Simulation summary

r2SCAN gives an O vacancy with added NH near the a-HfO<sub>2</sub>/a-In<sub>2</sub>O<sub>3</sub> interface (d<sub>int</sub> = 0.0 Å (in a-HfO<sub>2</sub>, from interface #1)) (remark: one site in one model; a metastable level in HSE06; the glass itself may hold the carrier; the passivant doesn't stay bonded at the defect; the defect moves or rebonds away from this site; a nearby site is lower; a lower state of another sort isn't counted; includes a wider rearrangement of the stack; its depth differs with its charge; the same calculation in HSE06 missed its lab check) a transition level above valence band of amorphous In2O3 (+4/+3) of 0.44 eV.